Task: estimate the MACE-MPA-0 (machine-learned potential) result for a neutral Va(Al) center in rhombohedral AlGaO3 (R32) (40 atoms per supercell, pure elements as reference).
Answer: ΔE_f 11.83 eV

Task: estimate the PET-OMAD-S (machine-learned potential) result for the (001) surface of Pb3SeTe2 (Immm) (6.7 Å film).
Answer: surface energy per unit area 0.50 J m⁻²

Q: What does r²SCAN+D3(BJ) give for trigonal ordered In0.5Ga0.5Se (P-3m1) (remark: doubtful: it includes the strain energy of another functional's geometry)?
A: The ΔH_f is -0.65 eV per atom.

Q: What does PET-OMat-S (machine-learned potential) give for a neutral As(In) center in orthorhombic InAlPAs (Pmm2) (32 atoms per supercell, pure elements as reference)?
A: The ΔE_f is 1.58 eV.

Task: estimate the DFT-PBEsol result for orthorhombic Pt5NiSi3 (Amm2).
Answer: lattice parameter along the a axis 3.485 Å, unit-cell parameter b 11.26 Å, unit-cell parameter c 6.396 Å, density 14.79 g/cm^3, mean NN distance 2.390 Å and shortest interatomic contact 2.335 Å

Q: What does DFT-PBEsol give for a neutral Va(Zr) center in tetragonal Sr2ZrTiO6 (I4/m) (40 atoms per supercell, pure elements as reference)?
A: The ΔE_f is 15.87 eV.

Task: estimate the HSE06@PBE result for the (110) surface plane of chernovite (YAsO4) (10.0 Å thick film).
Answer: calculated minimum vertical band gap 5.542 eV

Task: estimate the DFT-PBE result for RuO2 (P42/mnm) (remark: doubtful: it includes the strain energy of another functional's geometry).
Answer: ΔH_f -1.00 eV per atom
When it is measured, the formation enthalpy is -72.8 kcal/mol (298 K).

Task: estimate the DFT-PBEsol result for the (100) surface plane of orthorhombic HfTaNbC3 (Imm2) (9.5 Å thick film).
Answer: work function Φ 3.87 eV

Q: What does DFT-PBEsol give for a Cl(S) center in pyrite-type NiS2 (Pa-3) (1 of 16 replaced)?
A: The substitution energy E_sub is 0.53 eV.

Task: estimate the DFT-PBEsol result for a neutral Va(Pd) center in L11 PtPd (R-3m) (supercell of 32 atoms) (remark: doubtful).
Answer: DOS within ~0.4 eV of E_F 1.519 states/eV per atom

Task: estimate the vdW-DF-cx result for a neutral F(i) center in orthorhombic Ga3AsN2 (Cmc21) (supercell of 36 atoms).
Answer: net spin magnetization integrated over the cell 1 μB and maximum local spin moment 0.416 μB